Computed values

formula	system	theory	remark	avg. reaction energy, zero to current coverage [eV]
Rh(111) surface carrying 24.1 adsorbed oxygen atoms per nm², with no termination before adsorption	reaction H2O(g) → O(surface) + H2(g), 0.75 nm² surface cell	rev-vdW-DF2//r2SCAN+rVV10	r2SCAN+rVV10 missed its lab check; a rebuilt layer, which a real surface needn't reach; r2SCAN+rVV10's magnetism here may be an artefact	1.12